Computed values

r²SCAN gives intermetallic La14YAl (space group P4/mmm) a density of states within about 0.4 eV of the Fermi level of 1.437 states/eV per atom.